Computed values

Crystal  Space group  Case  Functional  Remark  Result
W-Al compound WAl4  Cm, no. 8  (001) slab, outermost layer 2 Al, subsurface 2 Al  r²SCAN  -  work function Φ 4.20 eV
O5S2Sm2Ti2  I4/mmm, no. 139  N-on-O substitution (N_O), 8g site at (0, 0.5, 0.1)  HSE  4f levels left out  (0/-1) CTL above the VBM 0.00 eV; (0/-1) CTL below the CBM 1.98 eV